NaYI4 in P2/m by vdW-DF-cx → crystal density 4.39 g/cm3, energy above the lowest-energy combination of other phases 15 meV per atom
PrCdCo2O6 in R32 by r2SCAN → crystal density 7.28 g/cm3, energy above the lowest-energy combination of other phases 79 meV per atom, N(EF) 0.50 per eV per atom
TlInTe in P-3m1 by PBEsol → crystal density 7.79 g/cm3, N(EF) 0.25 per eV per atom
HgNbO3 in P-31m by r2SCAN+D4 → crystal density 6.26 g/cm3, energy above the lowest-energy combination of other phases 84 meV per atom
GaPSeS3 in P21/c by r2SCAN+rVV10 → crystal density 3.19 g/cm3
MgIr2In in Fm-3m by r2SCAN → crystal density 13.81 g/cm3, energy above the lowest-energy combination of other phases 15 meV per atom, atomization energy per atom 4.92 eV/atom, N(EF) 0.26 per eV per atom
LiMoIr6 in P-6m2 by r2SCAN → crystal density 18.63 g/cm3, energy above the lowest-energy combination of other phases 74 meV per atom, atomization energy per atom 6.45 eV/atom, N(EF) 0.60 per eV per atom
Th2CuSi3 in P-6m2 by PBEsol → crystal density 8.62 g/cm3, N(EF) 0.39 per eV per atom
KClO3 in Pnma by r2SCAN → crystal density 2.39 g/cm3, energy above the lowest-energy combination of other phases 105 meV per atom, atomization energy per atom 2.94 eV/atom [experimental value: KClO3 (P21/m): density = 2320 kg/m³, or 2.32 g/cm³ (298 K)]
Ac2Zr3O9 in P-1 by r2SCAN → crystal density 7.27 g/cm3, energy above the lowest-energy combination of other phases 51 meV per atom, atomization energy per atom 7.26 eV/atom
SrMgIn6 in Fm-3m by r2SCAN → crystal density 6.33 g/cm3, energy above the lowest-energy combination of other phases 94 meV per atom, atomization energy per atom 2.44 eV/atom, N(EF) 0.44 per eV per atom
La2Ir3Al in R-3m by PBE → crystal density 12.56 g/cm3, energy above the lowest-energy combination of other phases -23 meV per atom, atomization energy per atom 6.44 eV/atom, N(EF) 0.40 per eV per atom
Cs2Tl2V2O7 in P-3m1 by r2SCAN → crystal density 5.56 g/cm3, energy above the lowest-energy combination of other phases -27 meV per atom, atomization energy per atom 4.88 eV/atom
LaY in P4/mmm by r2SCAN → crystal density 5.27 g/cm3, atomization energy per atom 3.98 eV/atom, N(EF) 1.31 per eV per atom
Sr2TaReO6 in Fm-3m by PBEsol → crystal density 8.42 g/cm3, N(EF) 0.38 per eV per atom
Y2Rh3PdPb2 in P-4m2 by r2SCAN → crystal density 10.96 g/cm3, atomization energy per atom 4.90 eV/atom, N(EF) 0.603 per eV per atom